Simulation summary

crystal & symmetry & theory & remark & total magnetic moment per atom [μB per atom] \\
\hline
BaMnS6 & R-3 & DFT-r2SCAN & - & 0.00 \\
Fe$_{2}$(AsO$_{4}$)(PO$_{4}$) & #5 & r2SCAN+U & - & 0.00 \\
NaCr$_{3}$O$_{8}$ & #12 & r2SCAN+U & - & 0.00 \\
NaRhSi & #62 & DFT-r2SCAN & - & 0.00 \\
potassium ferrate(V) (K$_{3}$FeO$_{4}$) & #42 & r2SCAN+U & - & 0.00 \\
AlCl3 & C2/m & r2SCAN+rVV10 & - & 0.00 \\
CaGa2Se4 & Cc & r2SCAN+D3 & - & 0.00 \\
La2Co3 & P-3m1 & DFT-PBE & - & 0.62 \\
beryllium silicon nitride (BeSiN$_{2}$) & #14 & DFT-r2SCAN & - & 0.00 \\
Sc$_{2}$Cu$_{5}$Al & #166 & DFT-r2SCAN & - & 0.00 \\
KCr$_{3}$Se$_{3}$ & #176 & DFT-PBE & - & 0.00 \\
MgHg3Se4 & P-4m2 & r2SCAN+rVV10 & - & 0.00 \\
beryllium nitride (Be$_{3}$N$_{2}$) & #194 & r2SCANh & - & 0.00 \\
V$_{3}$F$_{8}$ & #10 & r2SCAN+rVV10 & - & 0.64 \\
HoLu(BO3)2 & P-1 & DFT-PBE & 4f moments left out & 0.00 \\
Cs2LiOsO6 & Cm & DFT-r2SCAN & - & 0.00 \\
T-YTaO4 & I41/a & DFT-r2SCAN & - & 0.00 \\
Cs$_{2}$MnFeCl$_{6}$ & #164 & r2SCAN+U+rVV10 & - & 0.00 \\
Cs$_{4}$AgBi & #141 & DFT-PBE & - & 0.00 \\
TiBF & #63 & DFT-PBE & - & 0.00 \\
bismuth oxysulfide (Bi$_{2}$O$_{2}$S) & #139 & DFT-r2SCAN & - & 0.00 \\
sodium tetrachloroberyllate (Na$_{2}$BeCl$_{4}$) & #70 & DFT-r2SCAN & - & 0.00 \\
K$_{4}$BeSb$_{2}$ & #166 & DFT-r2SCAN & - & 0.00 \\
ordered Ba$_{0.25}$Sr$_{0.75}$O$_{2}$ & #65 & DFT-r2SCAN & - & 0.00 \\